DFT results

| formula | symmetry | system | theory | result |
|---|---|---|---|---|
| Al1 In1 O3 | R3c | (101̄0) biaxial strain, ε_∥ = +1%, ε_⊥ = 0 | SevenNet-0 (machine-learned potential) | strain energy per atom 2.280 meV/atom; average in-plane normal stress (+ tensile, − compressive) 3.402 GPa |
| Co1 Fe2 Ni2 | R3̄m | under biaxial strain of +0.75% in the (0001) plane | MEAM (force field) | strain energy per atom 1.329 meV/atom; average in-plane normal stress (+ tensile, − compressive) 2.471 GPa |
| Se1 Te1 W1 | P3̄m1 | (0001) biaxial strain, ε_∥ = +2%, ε_⊥ = 0 | r2SCAN+D3(BJ) | strain energy per atom 10.80 meV/atom; average in-plane normal stress (+ tensile, − compressive) 3.701 GPa |
| ordered Ge₀.₂₅Si₀.₇₅ | P3m1 | under biaxial strain of -1% in the (101̄0) plane | GFN1-xTB (tight binding) | strain energy per atom 2.370 meV/atom; average in-plane normal stress (+ tensile, − compressive) -1.692 GPa |
| In1 N2 Y1 | P4/nmm | under uniaxial strain of -1.6% in the [110] direction | PET-MAD-S 1.6+D3(BJ) (machine-learned potential) | strain energy per atom 2.718 meV/atom; uniaxial stress (tension positive) -4.163 GPa |
| Li3VO4 | Pnma | -1.5% uniaxial strain along [001] | DFT-r2SCAN | strain energy per atom 0.689 meV/atom; uniaxial stress (tension positive) -0.987 GPa |
| Nb2 P3 Ta1 | Fdd2 | under biaxial strain of -0.75% in the (001) plane | PET-OMAD-S (machine-learned potential) | strain energy per atom 1.877 meV/atom; average in-plane normal stress (+ tensile, − compressive) -2.563 GPa |
| ζ′-Au₅Sn | - | under biaxial strain of -0.75% in the (0001) plane | PET-OMAD-S (machine-learned potential) | strain energy per atom 0.299 meV/atom; average in-plane normal stress (+ tensile, − compressive) -0.413 GPa |
| Cd1 Pb1 S1 Se1 | P6₃mc | under uniaxial strain of -2.25% in the [0001] direction | PET-OMat-S (machine-learned potential) | strain energy per atom 2.715 meV/atom; uniaxial stress (tension positive) -1.308 GPa |
| Pb3 S2 Se1 | P3̄m1 | under uniaxial strain of -0.75% in the [0001] direction | DFT-PBEsol | strain energy per atom 0.257 meV/atom; uniaxial stress (tension positive) -0.382 GPa |
| Fe3 Ni5 Pt4 | Pmmm | under uniaxial strain of +1.2% in the [001] direction | EAM (force field) | strain energy per atom 0.441 meV/atom; uniaxial stress (tension positive) 1.012 GPa |
| In2TeS | Fmmm | -1.6% biaxial strain in the (001) plane | PET-MAD-S 1.6 (machine-learned potential) | strain energy per atom 2.564 meV/atom; average in-plane normal stress (+ tensile, − compressive) -0.862 GPa |
| In3 P1 Sb2 | I4/mmm | [001] axis strained by +1.6%, remaining dimensions unchanged | PET-OMAD-S (machine-learned potential) | strain energy per atom 1.910 meV/atom; uniaxial stress (tension positive) 1.438 GPa |
| rutile SnO₂ | - | under uniaxial strain of -0.75% in the [100] direction | PW91 | strain energy per atom 0.279 meV/atom; uniaxial stress (tension positive) -0.830 GPa |
| AlGa3P4 | P-43m | +1.5% biaxial strain in the (001) plane | DFT-PBEsol | strain energy per atom 3.612 meV/atom; average in-plane normal stress (+ tensile, − compressive) 1.974 GPa |
| Ga1 In5 P6 | P3m1 | under uniaxial strain of +1.5% in the [0001] direction | GFN1-xTB (tight binding) | strain energy per atom 1.636 meV/atom; uniaxial stress (tension positive) 1.405 GPa |